Simulation summary

fluorinated (110) face of rutile-phase SnO₂ carrying 9.3 fluorine atoms per square nanometer, ligand transfer F* + HCl → Cl* + HF, which hands Cl to a top Sn atom (originally bonded to 5 O and 1 F), 1.29 nm² supercell by r²SCAN+rVV10 (remark: sensitive to the slab's thickness) → atomic charge of the reacting Sn atom at the transition state from Bader analysis 2.59 e, atomic charge of the reacting F atom at the transition state from Bader analysis -0.71 e, atomic charge of the reacting H atom at the transition state from Bader analysis 0.59 e, atomic charge of the reacting Cl atom at the transition state from Bader analysis -0.53 e